DFT results

Crystal  Symmetry  Theory  Resistivity times mean free path along worst axis [×10⁻¹⁶ Ω m²]
Zr2Sc3YN6  No. 12  DFT-r2SCAN  16.1